Simulation summary

an O vacancy in amorphous In-Ga-Zn oxide (In:Ga:Zn = 1:1:2), 162-atom sample no. 3; HSE06 (relaxed in HSE06) + transition-state theory with r2SCAN prefactors (remark: a learned potential made the glass; not checked against measurements); log10 of the effective defect diffusivity in cm²/s at 100 °C, Fermi level at the conduction band minimum, including trapping at charge 0 -20.5; log10 of the effective defect diffusivity in cm²/s at 200 °C, Fermi level at the conduction band minimum, including trapping at charge 0 -16.1; log10 of the effective defect diffusivity in cm²/s at 300 °C, Fermi level at the conduction band minimum, including trapping at charge 0 -13.3; log10 of the effective defect diffusivity in cm²/s at 400 °C, Fermi level at the conduction band minimum, including trapping at charge 0 -11.4